First-principles data

clean Si(111)-2×2 with adatoms, band of the bend of SiH bonded to four Si (2 modes per cell) at the reacting site after the step SiH3CH3(g) → SiH2CH3* + H* (at an adatom and the nearest rest atom (bare Si and bare Si)), 1.5 nm² cell by r2SCAN+rVV10 (remark: not checked against measurements; this method's intensities are noisy on Si and Ge, and weak ones by twofold or more; the product may have lower forms) => infrared intensity I_⊥ (per cell, field perpendicular to the surface plane) 0.0 km/mol
hydroxylated α-cristobalite SiO2(101) (single silanols, 4.9 OH/nm²), band of the torsion of OH bonded to Si (one mode per cell) at the reacting site after the step O-SiH3* + H2O → O-SiH2(OH)* + H2 (earlier: SiH3(NiPr2) binds at O-H and loses NiPr2 as HNiPr2), cell area 1.6 nm² by GGA-PBEsol (remark: not checked against measurements; the product may have lower forms; less sure, as it couples to atoms that were held; rough, from few k-points) => in-plane IR intensity per cell (x + y) 18 km/mol